Formula  System  Theory  Lowest optical-branch frequency at the BZ center (negative for an imaginary mode) [cm⁻¹]
2H-WSe₂  (0001) plane strained biaxially by +1%  GFN1-xTB (tight binding)  21.52